We ran isotropic Eliashberg theory in r2SCAN on MgAl2 (space group P63/mmc) and found that its r2SCAN superconducting transition temperature from isotropic Eliashberg theory is 0.3 K.
When Cu5HgSn2Te4Se4 (space group No. 111) is calculated with isotropic Eliashberg theory in r2SCAN, the r2SCAN superconducting transition temperature from isotropic Eliashberg theory is 0.0 K.
We ran isotropic Eliashberg theory in r2SCAN on BaSn (space group No. 63) and found that its r2SCAN superconducting transition temperature from isotropic Eliashberg theory is 0.0 K.
When ScAl2 (space group No. 194) is calculated with isotropic Eliashberg theory in r2SCAN, the r2SCAN superconducting transition temperature from isotropic Eliashberg theory is 0.0 K. As measured, ScAl2 (C15 (Cu2Mg type), Fd-3m) has a superconducting temperature of 1.02 K.